First-principles data

SrCaN4 (space group C2) | r2SCAN meta-GGA | a-axis lattice constant 6.444 Å | unit-cell edge length b 4.037 Å | c-axis lattice parameter 6.667 Å | mass per unit volume 3.623 g/cm^3 | mean nearest-neighbour (NN) spacing 1.616 Å | mean interatomic distance between strontium and its 10 nearest neighbouring atoms 2.708 Å